Simulation summary

β-MgCl2, biaxial ε∥ = +1.5%, (0001) plane; r²SCAN+D3(BJ); hole mass (harmonic mean over directions) 1.310 m_e; energy relative to the unstrained cell 2.770 meV/atom; mean in-plane stress, positive in tension 1.311 GPa
PbBi2TiO6 (#146); LDA+U; hole mass (harmonic mean over directions) 0.907 m_e
Cu2InGaO4 (P-3m1); PBEsol+U (remark: doubtful); hole mass (harmonic mean over directions) 2.085 m_e
KBiSn2O6 (P4/mmm); r²SCAN (remark: doubtful); hole mass (harmonic mean over directions) 1.616 m_e
BiTeF (#186); r²SCAN+D3(BJ); hole mass (harmonic mean over directions) 0.451 m_e
CuAsF4 (#166); TPSS (remark: doubtful); hole mass (harmonic mean over directions) 5.010 m_e
YCuTi2O6 (Pmn21); GGA-PBEsol; hole mass (harmonic mean over directions) 3.841 m_e
ordered In0.6Sc0.4N (#166); vdW-DF-cx; hole mass (harmonic mean over directions) 0.422 m_e